{"formula": "single Fe atom adsorbed at the B step edge (triangular microfacet) of Ag(111)", "xc": "DFT-PBEsol", "remark": "the same calculation in r2SCAN+rVV10 missed its lab check on metal adatoms", "adsorption energy at the step's foot, from the free atom (negative if bound) [eV]": -3.512}
{"formula": "single Ag atom adsorbed at the B step edge (triangular microfacet) of Pd(111)", "xc": "r2SCAN+rVV10", "remark": "this method missed its lab check on metal adatoms; the slab's magnetism may be an artefact", "adsorption energy at the step's foot, from the free atom (negative if bound) [eV]": -3.392}
{"formula": "a single Cr adatom at an A step (with a square microfacet) of Ni(111)", "xc": "RPBE", "remark": "the same calculation in r2SCAN+rVV10 missed its lab check on metal adatoms", "adsorption energy at the step's foot, from the free atom (negative if bound) [eV]": -3.036}
{"formula": "a single In adatom at an A step (with a square microfacet) of Al(111)", "xc": "r2SCAN+rVV10", "remark": "this method missed its lab check on metal adatoms", "adsorption energy at the step's foot, from the free atom (negative if bound) [eV]": -2.975}